DFT results

Q: What does r2SCAN with HSE06 band edges give for sulfur on the cadmium site in CdZn₄S₅ [#156] (1a position (0, 0, 0), optimal growth conditions for forming this defect) (remark: further charges may be stable)?
A: The formation energy ΔEf with the Fermi level at the center of the bandgap is 1.61 eV.